Relaxed structures from a DFT study of interstitial N near the interface of SiO2 on Si3N4

They can include metastable forms and reference structures, such as a clean host or a free molecule. Learned potentials proposed many of the starting structures, and made any amorphous part.

A periodic cell (H11N82O75Si97, charge -3), relaxed in HSE06:
265
Lattice="11.3 0 0 0 11.3 0 0.0291 0.0511 25.4063" pbc="T T T"
O 6.357 10.175 0.113
O 9.086 5.947 0.336
Si 6.914 8.653 0.253
Si 3.272 9.77 0.3
O 10.535 10.631 0.322
N 1.871 6.539 0.354
N 10.774 7.917 0.406
Si 9.706 2.308 0.687
O 5.038 5.955 0.771
N 4.248 8.412 0.801
O 11.152 3.02 0.916
N 1.731 9.322 0.868
N 3.837 11.192 1.049
Si 1.209 2.083 1.066
Si 6.187 4.851 1.079
N 8.365 3.158 1.24
Si 3.536 3.897 1.333
Si 5.565 10.954 1.257
Si 10.066 6.683 1.41
N 6.325 1.089 1.564
O 2.62 2.598 1.648
N 5.149 3.566 1.694
N 9.322 0.933 1.8
N 6.678 7.996 1.824
Si 10.678 11.188 1.889
Si 7.829 1.662 2.029
N 11.283 5.588 1.967
Si 1.601 6.209 1.988
N 0.733 0.938 2.194
N 2.777 5.019 2.346
N 7.189 5.34 2.39
Si 5.093 8.458 2.389
Si 1.379 9.257 2.589
Si 5.577 2.202 2.69
Si 8.119 3.956 2.775
N 11.048 9.824 2.838
N 5.262 10.11 2.761
N 9.214 7.23 2.851
H 10.335 9.111 2.947
Si 3.814 11.083 2.865
Si 7.46 6.968 2.992
N 1.56 7.61 3.088
N 7.138 2.604 3.34
Si 11.059 4.697 3.423
H 3.67 6.953 3.474
N 2.451 10.255 3.497
N 4.353 1.332 3.572
N 0.938 3.475 3.704
N 9.592 3.907 3.653
N 4.467 7.529 3.682
Si 0.766 1.742 3.833
Si 2.44 4.282 3.869
H 9.796 1.92 4.21
N 10.542 1.28 4.434
Si 9.717 6.843 4.514
N 11.217 6.083 4.584
N 6.87 7.433 4.582
N 2.453 5.696 4.752
Si 1.405 6.966 4.757
N 2.022 1.182 4.867
N 8.518 5.671 4.932
H 7.609 2.586 5.032
N 3.484 3.553 4.995
Si 3.587 1.887 5.1
Si 1.994 10.762 5.143
Si 5.296 7.236 5.186
Si 9.159 4.199 5.382
H 5.595 10.781 5.407
N 0.448 10.41 5.719
Si 10.384 0.28 5.77
N 8.201 2.924 5.788
N 9.318 7.8 5.868
Si 3.365 5.014 5.99
N 4.884 5.73 6.013
Si 7.832 6.838 5.954
N 3.185 10.198 6.228
N 9.027 10.646 6.158
N 1.889 7.711 6.26
H 10.959 5.133 6.437
N 5.059 8.335 6.5
N 4.271 1.447 6.592
N 10.257 4.436 6.631
Si 4.73 11.076 6.553
Si 3.368 8.591 6.835
Si 9.259 9.116 6.908
N 6.912 1.005 7.187
N 10.759 0.831 7.31
Si 7.492 2.553 7.278
N 2.327 5.12 7.399
Si 5.892 5.285 7.398
N 7.163 6.365 7.358
Si 0.369 10.629 7.446
N 6.063 3.556 7.471
Si 7.919 11.049 7.499
N 7.653 9.28 7.626
Si 1.9 6.763 7.784
Si 6.027 8.846 7.907
Si 4.831 2.429 8
N 10.713 9.29 8.001
N 5.162 10.377 8.055
Si 10.267 3.805 8.2
N 1.564 0.176 8.346
N 0.576 3.114 8.29
N 3.226 7.682 8.348
N 8.867 2.819 8.401
Si 0.421 1.465 8.552
Si 2.031 3.919 8.62
N 3.325 2.883 8.828
N 4.939 5.485 8.817
N 0.635 6.926 8.971
N 8.562 0.035 9.085
Si 0.167 8.551 9.333
Si 4.381 6.951 9.432
Si 5.227 0.05 9.467
Si 9.125 1.589 9.545
N 5.323 1.735 9.483
H 5.262 4.856 9.539
N 5.633 8.123 9.521
N 10.254 4.829 9.572
H 9.336 5.117 9.877
Si 2.203 11.085 9.874
N 10.744 1.27 9.984
N 1.536 9.496 9.981
N 1.752 4.743 10.135
Si 0.302 5.663 10.181
N 3.77 0.099 10.322
Si 3.591 1.944 10.336
N 6.352 10.54 10.457
Si 7.861 11.23 10.616
N 1.831 1.343 10.784
N 10.761 8.535 10.915
Si 5.853 9.011 10.948
N 8.206 1.633 10.996
N 3.88 6.409 11.032
H 8.717 6.793 11.177
Si 2.982 4.882 11.301
Si 0.315 0.974 11.41
Si 0.987 9.14 11.541
N 3.737 3.332 11.652
N 11.174 6.124 11.847
Si 9.918 7.356 11.807
O 7.034 8.637 12.038
N 4.462 9.025 12.023
N 8.582 10.786 12.187
Si 3.7 7.526 12.324
N 0.707 10.642 12.299
N 1.968 7.948 12.436
Si 8.872 1.191 12.478
N 10.545 1.636 12.665
O 2.272 5.335 12.738
Si 1.153 6.497 12.921
O 5.591 4.644 12.999
Si 7.378 9.926 12.998
N 5.99 10.997 13.13
Si 4.47 3.448 13.215
Si 4.516 10.152 13.339
N 9.584 8.034 13.356
H 10.148 8.863 13.508
O 3.122 10.968 13.547
O 7.909 1.61 13.741
O 5.285 2.165 13.719
N 4.583 6.942 13.816
Si 1.529 10.698 13.77
Si 6.398 1.082 14.028
Si 5.944 5.88 13.966
O 7.387 6.688 13.984
Si 11.289 1.88 14.144
O 1.084 3.062 14.186
O 0.826 6.758 14.52
Si 8.357 7.899 14.529
O 0.811 0.562 14.617
O 3.515 3.703 14.588
O 1.294 9.387 14.691
N 7.551 9.418 14.662
N 4.797 9.485 14.947
O 10.205 2.215 15.28
Si 4.455 7.861 15.26
Si 2.172 3.256 15.374
O 6.15 5.1 15.395
Si 1.445 7.968 15.422
O 6.33 0.477 15.553
Si 6.246 10.132 15.63
O 2.969 7.643 15.834
O 9.047 7.728 15.996
O 2.366 1.846 16.227
O 5.54 7.352 16.391
O 1.457 4.312 16.451
Si 6.27 5.945 16.752
Si 10.225 1.969 16.854
O 10.411 5.726 16.869
O 0.77 8.165 16.887
O 8.738 1.502 17.202
O 0.061 0.925 17.303
Si 1.67 0.855 17.345
Si 9.236 6.762 17.26
O 6.159 9.904 17.267
Si 0.168 4.63 17.412
O 7.754 6.091 17.403
O 1.946 10.531 17.454
O 10.568 3.318 17.649
O 5.418 5.108 17.806
Si 1.209 9.198 18.062
O 4.684 2.753 18.4
Si 7.953 1.76 18.568
O 7.262 3.224 18.599
Si 5.837 10.728 18.618
O 6.822 0.673 18.745
O 2.264 1.513 18.712
O 9.63 7.487 18.681
O 11.102 9.657 18.732
O 4.38 0.117 18.777
Si 5.79 3.881 18.759
O 0.603 5.114 18.882
Si 3.819 1.597 19.131
O 2.112 8.377 19.168
Si 9.978 8.825 19.545
O 9.033 1.501 19.731
O 8.577 9.589 19.774
O 6.047 9.825 19.958
O 5.763 4.59 20.207
O 3.874 6.567 20.214
Si 0.757 4.975 20.478
Si 2.534 7.471 20.463
O 3.901 2.079 20.673
O 1.859 3.811 20.695
O 1.347 6.436 20.912
Si 7.392 9.842 20.864
Si 4.87 5.611 21.089
O 10.607 8.74 21.054
Si 8.994 0.987 21.258
O 10.675 4.549 21.266
Si 3.142 3.243 21.497
O 7.695 11.318 21.519
O 10.274 0.063 21.583
O 2.902 8.464 21.698
O 4.002 4.542 21.948
O 9.009 2.402 22.049
O 5.835 6.527 21.977
O 7.301 8.703 22.003
Si 10.871 9.96 22.126
O 1.153 10.262 22.325
Si 10.078 3.565 22.458
O 2.681 2.489 22.816
Si 6.846 7.405 22.886
O 0.038 2.725 22.985
Si 2.225 9.22 22.953
O 8.139 6.502 23.26
O 10.172 9.503 23.494
Si 1.445 2.99 23.7
O 9.362 4.356 23.668
O 1.492 4.668 23.748
O 1.313 8.175 23.786
O 3.721 6.583 23.994
O 3.258 9.853 24.038
Si 8.386 5.397 24.441
N 6.156 7.81 24.387
Si 2.581 5.556 24.594
H 9.636 1.869 24.719
O 1.541 1.923 24.905
O 6.965 4.819 24.998
Si 4.744 7.207 25.137
Si 10.003 9.312 25.094
O 3.385 4.283 25.181
O 8.483 8.911 25.321
Si 1.13 8.045 25.391

A periodic cell (H11N82O75Si97, charge -2, net moment 1 μB), relaxed in HSE06:
265
Lattice="11.3 0 0 0 11.3 0 0.0291 0.0511 25.4063" pbc="T T T"
O 6.335 10.154 0.115
Si 6.893 8.633 0.238
N 1.838 6.498 0.339
Si 3.248 9.74 0.291
O 10.516 10.601 0.318
O 9.035 5.933 0.355
N 10.751 7.884 0.414
Si 9.674 2.277 0.69
O 5.02 5.933 0.783
N 4.224 8.383 0.797
O 11.124 2.979 0.921
N 1.707 9.282 0.857
Si 1.185 2.044 1.056
Si 6.159 4.82 1.09
N 3.814 11.159 1.052
N 8.344 3.129 1.274
Si 3.515 3.853 1.315
Si 5.544 10.93 1.259
Si 10.042 6.646 1.409
N 6.305 1.06 1.582
O 2.596 2.558 1.649
N 5.124 3.531 1.707
N 9.296 0.898 1.809
N 6.657 7.974 1.816
Si 10.65 11.15 1.88
N 11.25 5.545 1.974
Si 1.57 6.165 1.968
Si 7.807 1.628 2.051
N 0.704 0.901 2.192
N 2.747 4.98 2.319
N 7.15 5.308 2.421
Si 5.066 8.435 2.369
Si 1.345 9.208 2.566
Si 5.552 2.168 2.704
Si 8.082 3.922 2.798
N 11.022 9.787 2.835
N 5.24 10.078 2.767
N 9.188 7.159 2.879
Si 3.788 11.04 2.858
Si 7.432 6.949 2.964
H 10.306 9.079 2.956
N 1.53 7.563 3.08
N 7.11 2.569 3.371
Si 11.031 4.654 3.428
H 3.644 6.93 3.47
N 2.419 10.205 3.475
N 4.337 1.275 3.585
N 0.908 3.434 3.7
N 9.547 3.904 3.699
N 4.438 7.514 3.675
Si 0.73 1.703 3.819
Si 2.417 4.234 3.829
H 9.756 1.894 4.183
N 10.502 1.268 4.44
Si 9.705 6.775 4.528
N 11.201 6.028 4.603
N 6.849 7.422 4.569
N 2.435 5.642 4.726
Si 1.395 6.916 4.744
N 1.989 1.137 4.85
N 3.488 3.512 4.938
Si 3.55 1.847 5.078
H 7.559 2.565 5.094
N 8.486 5.626 5.062
Si 1.929 10.711 5.09
Si 5.262 7.239 5.164
Si 9.145 4.134 5.434
N 0.389 10.404 5.698
Si 10.348 0.289 5.79
N 8.178 2.858 5.85
Si 3.357 4.954 5.943
Si 7.823 6.898 5.914
N 9.319 7.798 5.853
N 4.875 5.707 5.979
H 5.554 10.656 6.053
N 1.908 7.63 6.25
N 3.068 10.106 6.21
N 8.999 10.638 6.207
H 10.984 5.042 6.433
N 4.156 1.473 6.625
N 5.079 8.29 6.557
N 10.276 4.361 6.66
Si 4.396 11.065 6.832
Si 3.377 8.516 6.856
Si 9.329 9.102 6.915
N 6.918 0.946 7.191
N 10.777 0.832 7.32
Si 7.48 2.538 7.368
N 6.045 3.574 7.443
N 2.376 5.029 7.384
Si 5.806 5.27 7.381
N 7.015 6.564 7.364
Si 0.399 10.646 7.426
Si 7.912 10.953 7.564
N 7.68 9.183 7.654
Si 1.91 6.671 7.76
Si 6.341 8.142 7.851
Si 4.779 2.44 8.015
N 10.783 9.281 7.973
Si 10.301 3.77 8.243
N 1.597 0.199 8.345
N 0.629 3.095 8.335
N 3.228 7.588 8.338
N 8.884 2.787 8.441
N 4.252 10.516 8.459
Si 0.436 1.447 8.578
Si 2.09 3.899 8.682
N 4.95 5.476 8.837
N 0.616 6.879 8.898
N 3.388 2.862 9.022
N 5.774 1.599 9.076
N 8.563 11.279 9.107
Si 0.289 8.531 9.276
Si 2.742 10.76 9.362
H 5.273 4.829 9.543
Si 4.359 6.931 9.465
N 5.673 8.057 9.488
Si 5.099 0.195 9.629
Si 9.165 1.529 9.562
N 10.274 4.819 9.598
N 1.759 9.413 9.857
N 10.778 1.194 9.983
N 1.826 4.841 10.124
H 9.442 4.777 10.164
Si 0.32 5.679 10.18
N 6.277 10.568 10.396
N 3.637 0.487 10.498
Si 7.803 11.251 10.62
Si 3.11 2.147 10.706
N 10.909 8.64 10.849
Si 5.851 9.02 10.898
N 8.196 1.637 10.973
H 8.802 6.995 11.025
N 3.919 6.453 11.067
N 1.6 2.041 11.281
Si 2.995 4.971 11.36
Si 1.14 9.251 11.441
Si 0.321 1.075 11.464
N 3.809 3.477 11.722
Si 9.986 7.502 11.729
N 11.19 6.217 11.806
O 7.024 8.67 11.99
N 4.46 9.082 11.963
N 0.835 10.743 12.188
N 8.542 10.801 12.164
Si 3.727 7.582 12.343
N 2.013 8.031 12.421
Si 8.835 1.204 12.481
N 10.469 1.638 12.686
O 2.258 5.431 12.763
Si 1.148 6.605 12.907
Si 7.358 9.943 12.989
O 5.645 4.68 13.055
N 5.987 11.04 13.096
Si 4.488 3.529 13.301
N 9.605 8.145 13.284
Si 4.525 10.195 13.321
H 10.174 8.964 13.472
O 3.156 11.022 13.551
O 7.862 1.656 13.716
Si 1.556 10.785 13.718
O 5.244 2.196 13.766
N 4.621 6.999 13.81
O 7.441 6.735 13.932
Si 6.371 1.114 14.03
Si 5.996 5.947 13.976
Si 11.265 1.951 14.126
O 1.017 3.171 14.243
O 0.78 6.867 14.487
Si 8.405 7.945 14.487
O 0.83 0.645 14.551
O 3.495 3.783 14.63
N 7.551 9.438 14.643
O 1.266 9.479 14.64
N 4.812 9.519 14.922
O 10.167 2.212 15.273
Si 4.444 7.907 15.259
Si 2.141 3.32 15.401
O 6.198 5.194 15.413
Si 1.415 8.069 15.39
O 6.332 0.491 15.544
Si 6.254 10.151 15.631
O 2.939 7.714 15.779
O 9.1 7.755 15.943
O 2.348 1.893 16.221
O 5.493 7.402 16.42
O 1.464 4.372 16.501
Si 10.213 1.982 16.846
Si 6.268 6.019 16.782
O 10.399 5.753 16.867
O 0.75 8.247 16.859
O 8.734 1.506 17.219
Si 9.251 6.819 17.241
O 0.059 0.943 17.286
Si 1.666 0.892 17.338
O 6.165 9.926 17.264
Si 0.146 4.658 17.429
O 7.749 6.207 17.419
O 1.956 10.569 17.451
O 10.557 3.335 17.633
O 5.439 5.138 17.814
Si 1.204 9.246 18.059
O 4.69 2.77 18.38
Si 7.951 1.774 18.583
O 7.267 3.242 18.612
Si 5.833 10.745 18.62
O 2.263 1.547 18.704
O 9.656 7.548 18.652
O 11.108 9.718 18.746
O 4.375 0.135 18.769
O 6.815 0.69 18.759
Si 5.792 3.896 18.757
O 0.543 5.136 18.911
Si 3.82 1.619 19.116
O 2.088 8.385 19.155
Si 9.984 8.87 19.54
O 9.024 1.507 19.753
O 8.572 9.611 19.785
O 6.038 9.828 19.952
O 5.735 4.587 20.212
O 3.846 6.57 20.205
Si 0.725 4.986 20.498
Si 2.508 7.477 20.451
O 3.897 2.104 20.657
O 1.824 3.815 20.702
O 1.327 6.445 20.924
Si 7.377 9.844 20.866
O 10.607 8.758 21.049
Si 4.837 5.61 21.083
Si 8.965 0.99 21.278
O 10.65 4.557 21.301
Si 3.116 3.246 21.487
O 7.669 11.317 21.535
O 10.245 0.07 21.622
O 2.879 8.473 21.686
O 3.966 4.55 21.951
O 5.802 6.526 21.974
O 7.286 8.695 22.002
O 8.969 2.406 22.07
Si 10.851 9.963 22.135
O 1.129 10.269 22.356
Si 10.051 3.557 22.473
O 2.658 2.467 22.798
Si 6.824 7.393 22.872
Si 2.202 9.211 22.947
O 11.303 2.698 22.994
O 8.105 6.476 23.264
O 10.151 9.468 23.495
Si 1.421 2.955 23.684
O 9.349 4.339 23.702
O 1.471 4.632 23.75
O 1.296 8.151 23.775
O 3.703 6.554 23.997
O 3.24 9.829 24.038
Si 8.354 5.377 24.446
N 6.135 7.788 24.384
Si 2.566 5.518 24.58
H 9.585 1.844 24.724
O 1.524 1.894 24.898
O 6.943 4.784 25.018
Si 4.728 7.176 25.132
Si 9.983 9.28 25.088
O 3.382 4.249 25.168
O 8.465 8.888 25.336
Si 1.105 8.007 25.373

A periodic cell (H11N81O75Si97), relaxed in r2SCAN:
264
Lattice="11.3 0 0 0 11.3 0 0.0291 0.0511 25.4063" pbc="T T T"
O 6.308 10.169 0.107
Si 6.882 8.65 0.205
N 1.832 6.511 0.315
Si 3.226 9.76 0.282
O 10.527 10.61 0.298
O 9.018 5.923 0.35
N 10.735 7.895 0.394
Si 9.657 2.274 0.661
O 5.003 5.95 0.767
N 4.202 8.391 0.772
O 11.108 2.972 0.917
N 1.694 9.296 0.87
Si 1.177 2.038 1.038
Si 6.138 4.831 1.065
N 3.787 11.168 1.074
N 8.327 3.122 1.26
Si 3.501 3.859 1.301
Si 5.523 10.937 1.261
Si 10.032 6.653 1.379
N 6.289 1.062 1.597
O 2.577 2.571 1.651
N 5.109 3.539 1.703
N 9.286 0.89 1.8
N 6.643 7.988 1.788
Si 1.569 6.175 1.938
Si 10.644 11.145 1.861
Si 7.799 1.621 2.048
N 11.247 5.556 1.95
N 0.703 0.898 2.191
N 2.749 4.998 2.32
Si 5.044 8.434 2.332
N 7.13 5.314 2.408
Si 1.333 9.217 2.575
Si 5.54 2.181 2.703
Si 8.066 3.927 2.767
N 11.005 9.793 2.839
N 5.223 10.068 2.774
Si 7.414 6.961 2.918
N 9.171 7.15 2.866
H 10.291 9.077 2.931
Si 3.773 11.027 2.874
N 1.521 7.567 3.068
N 7.105 2.578 3.385
Si 11.026 4.665 3.391
H 3.662 6.873 3.412
N 2.409 10.194 3.541
N 4.32 1.277 3.59
N 4.412 7.506 3.641
N 0.902 3.449 3.702
N 9.539 3.921 3.67
Si 0.718 1.715 3.8
Si 2.413 4.25 3.822
H 9.737 1.899 4.068
N 10.475 1.307 4.412
Si 9.688 6.792 4.51
N 6.835 7.406 4.544
N 11.183 6.046 4.594
N 2.413 5.65 4.741
Si 1.376 6.93 4.715
N 1.951 1.155 4.885
N 3.49 3.522 4.939
Si 3.524 1.849 5.05
H 7.59 2.551 5.091
N 8.502 5.614 5.119
Si 5.244 7.253 5.118
Si 1.893 10.733 5.133
Si 9.188 4.119 5.399
N 0.309 10.428 5.681
Si 10.262 0.347 5.752
N 8.257 2.796 5.839
N 9.265 7.859 5.807
Si 3.356 4.971 5.933
Si 7.802 6.903 5.887
N 4.873 5.727 5.975
N 1.881 7.662 6.233
N 8.884 10.73 6.225
H 11.068 4.987 6.345
N 3.052 10.175 6.327
N 5.051 8.316 6.516
N 4.129 1.516 6.623
N 10.355 4.319 6.609
Si 3.349 8.527 6.815
Si 9.226 9.143 6.876
H 5.483 10.65 6.978
Si 4.148 11.179 7.221
N 10.659 0.874 7.302
Si 7.609 2.676 7.38
N 6.142 3.666 7.446
N 2.414 5.073 7.412
Si 5.819 5.36 7.374
N 7.015 6.642 7.365
Si 0.255 10.63 7.388
N 6.886 1.115 7.541
N 7.633 9.256 7.702
Si 7.892 11.001 7.662
Si 1.897 6.716 7.757
Si 6.299 8.206 7.825
Si 4.852 2.526 7.864
N 10.663 9.277 7.971
N 1.49 0.163 8.211
Si 10.391 3.812 8.211
N 0.722 3.095 8.298
N 3.197 7.665 8.341
Si 0.428 1.464 8.457
N 8.968 2.842 8.475
N 5.927 1.422 8.635
Si 2.171 3.912 8.677
N 4.963 5.555 8.831
N 0.628 6.888 8.932
N 3.557 2.917 8.994
N 3.927 10.917 8.957
N 8.644 11.312 9.168
Si 0.153 8.522 9.29
Si 4.331 7.001 9.458
N 5.609 8.181 9.457
Si 9.255 1.574 9.604
N 10.318 4.83 9.58
H 5.358 4.971 9.558
Si 2.335 10.945 9.565
Si 5.139 0.491 9.82
N 1.544 9.475 9.91
N 10.915 1.278 9.993
H 9.506 4.684 10.161
N 1.826 4.753 10.164
Si 0.346 5.672 10.207
N 6.282 10.709 10.42
Si 3.557 2.091 10.609
Si 7.87 11.286 10.674
N 2.156 1.004 10.76
N 10.783 8.538 10.876
Si 5.815 9.131 10.872
N 8.298 1.681 11.021
N 3.899 6.467 11.056
H 8.729 6.807 11.16
Si 0.463 0.85 11.414
Si 3 4.965 11.384
Si 1.021 9.133 11.496
N 3.693 3.397 11.79
N 11.196 6.141 11.849
Si 9.925 7.375 11.793
O 7.014 8.736 11.93
N 4.422 9.152 11.949
N 8.6 10.808 12.196
Si 3.721 7.616 12.335
N 0.762 10.609 12.296
N 1.979 7.968 12.407
Si 8.972 1.204 12.512
N 10.672 1.612 12.634
O 2.279 5.38 12.797
O 5.574 4.716 12.978
Si 1.152 6.538 12.955
Si 7.383 9.945 13.002
N 6.017 11.061 13.108
Si 4.507 3.515 13.344
N 9.595 8.08 13.325
Si 4.54 10.224 13.357
H 10.191 8.885 13.5
O 3.148 11.054 13.517
O 5.367 2.229 13.742
O 7.986 1.628 13.751
N 4.612 7.039 13.782
Si 1.575 10.695 13.795
Si 5.971 5.955 13.943
O 7.417 6.737 13.9
Si 6.463 1.119 14.054
Si 0.061 1.892 14.153
O 1.188 3.045 14.167
O 0.816 6.798 14.534
Si 8.385 7.919 14.522
O 0.827 0.541 14.624
N 7.542 9.423 14.644
O 3.566 3.759 14.686
O 1.391 9.376 14.686
N 4.798 9.537 14.941
O 10.255 2.257 15.251
Si 4.465 7.906 15.271
Si 2.2 3.266 15.433
O 6.172 5.158 15.353
Si 1.465 7.972 15.469
O 6.375 0.49 15.558
Si 6.261 10.147 15.663
O 2.994 7.621 15.849
O 9.072 7.742 15.974
O 2.384 1.838 16.237
O 5.582 7.394 16.357
O 1.454 4.321 16.465
Si 6.284 5.968 16.743
Si 10.221 1.989 16.839
O 10.427 5.74 16.839
O 0.762 8.182 16.901
O 8.723 1.527 17.15
O 0.053 0.932 17.271
Si 9.256 6.773 17.253
O 6.151 9.9 17.275
Si 1.66 0.859 17.365
Si 0.159 4.644 17.433
O 7.769 6.106 17.381
O 1.943 10.536 17.451
O 10.557 3.33 17.651
O 5.406 5.125 17.763
Si 1.193 9.222 18.088
O 4.649 2.765 18.348
Si 7.938 1.776 18.53
O 7.238 3.238 18.55
Si 5.816 10.741 18.628
O 6.807 0.684 18.709
O 2.235 1.53 18.729
Si 5.761 3.887 18.724
O 9.647 7.499 18.663
O 11.078 9.698 18.723
O 4.355 0.129 18.752
O 0.581 5.144 18.897
Si 3.804 1.614 19.118
O 2.084 8.387 19.184
Si 9.963 8.843 19.534
O 9.021 1.509 19.692
O 8.55 9.59 19.753
O 6.018 9.833 19.961
O 5.721 4.582 20.177
O 3.844 6.56 20.199
Si 0.74 4.984 20.497
Si 2.514 7.47 20.473
O 3.916 2.1 20.655
O 1.84 3.812 20.695
O 1.329 6.443 20.947
Si 7.373 9.846 20.854
O 10.598 8.745 21.038
Si 4.84 5.602 21.073
Si 8.966 0.999 21.225
O 10.656 4.555 21.283
Si 3.131 3.241 21.488
O 7.671 11.328 21.496
O 10.25 0.077 21.561
O 2.901 8.47 21.702
O 8.962 2.413 22.022
O 3.981 4.544 21.961
O 5.815 6.519 21.956
O 7.298 8.704 21.998
Si 10.848 9.975 22.1
O 1.129 10.28 22.318
Si 10.046 3.553 22.448
O 2.66 2.459 22.795
Si 6.829 7.396 22.853
Si 2.2 9.234 22.933
O 11.29 2.678 22.977
O 8.114 6.487 23.258
O 10.14 9.497 23.467
Si 1.409 2.942 23.663
O 9.345 4.326 23.693
O 1.451 4.626 23.732
O 1.285 8.182 23.769
O 3.69 6.559 23.963
O 3.223 9.866 24.035
Si 8.348 5.372 24.425
N 6.124 7.799 24.361
Si 2.549 5.522 24.547
H 9.57 1.83 24.7
O 1.515 1.881 24.887
O 6.929 4.787 25.001
Si 4.711 7.186 25.098
Si 9.975 9.297 25.055
O 3.368 4.26 25.158
O 8.455 8.914 25.318
Si 1.094 8.024 25.362
